Calculated properties

According to RPBE + transition-state theory with r²SCAN vibrations, Al3Hf in I4/mmm, No. 139 (stoichiometric crystal, D022 structure) (remark: the same calculation in r2SCAN missed its lab check on diffusion in compounds; a lower path may exist) has an Ea(Hf, ∥ c, 300 °C) for net transport, non-tracer of 4.24 eV, a log10 D_Hf (cm²/s) at 100 °C, ∥ c, net transport, not tracer of -57.6, a log10 D_Hf (cm²/s) at 300 °C, ∥ c, net transport, not tracer of -37.7 and a log10 D_Hf (cm²/s) at 400 °C, ∥ c, net transport, not tracer of -32.2.